Calculated properties

La2Ni2Y (P4/mbm) was studied in r2SCAN, where its avg. Bader charge (La) equals 0.98 e, its avg. Bader charge (Y) equals 0.81 e and its avg. Bader charge (Ni) equals -1.39 e.
LaMgO6Re (P312) was studied in r2SCAN, where its avg. Bader charge (La) equals 2.31 e, its avg. Bader charge (Mg) equals 1.76 e, its avg. Bader charge (Re) equals 3.15 e and its avg. Bader charge (O) equals -1.20 e.
Within r2SCAN, Sb2SiTi4V (I4/mcm) is found to have an avg. Bader charge (Ti) of 1.08 e, an avg. Bader charge (V) of 0.53 e, an avg. Bader charge (Si) of -1.63 e and an avg. Bader charge (Sb) of -1.62 e.
AgCa4Zn3 (Pmm2) was studied in r2SCAN, where its avg. Bader charge (Ca) equals 1.32 e, its avg. Bader charge (Ag) equals -1.49 e and its avg. Bader charge (Zn) equals -1.26 e.
Within r2SCAN, AlCaHO5Si (P2_12_12_1) is found to have an avg. Bader charge (Ca) of 1.62 e, an avg. Bader charge (Al) of 2.60 e, an avg. Bader charge (H) of 0.66 e, an avg. Bader charge (Si) of 3.30 e and an avg. Bader charge (O) of -1.64 e.
Au3Ba4Cu (Pmm2) was studied in r2SCAN, where its avg. Bader charge (Ba) equals 1.16 e, its avg. Bader charge (Cu) equals -0.83 e and its avg. Bader charge (Au) equals -1.27 e.
YCuSn3 (Pbcm) was studied in r2SCAN, where its avg. Bader charge (Y) equals 1.55 e, its avg. Bader charge (Cu) equals -0.39 e and its avg. Bader charge (Sn) equals -0.39 e.
Within r2SCAN, Ni5Pd2Pt2 (C2/m) is found to have an avg. Bader charge (Ni) of 0.27 e, an avg. Bader charge (Pd) of -0.17 e and an avg. Bader charge (Pt) of -0.51 e.